Calculated properties

Sr<sub>2</sub>TiPbO<sub>6</sub> (space group Fm-3m) / SevenNet-0 (machine-learned potential) / E<sub>f</sub> -2.40 eV/atom